Calculated properties

NiCaSi2 (space group R3m, no. 160) | SevenNet-0 (machine-learned potential) | bulk modulus: 72 GPa
CuLa2O2 (space group I4/mmm, no. 139) | DFT-PBEsol | bulk modulus: 59 GPa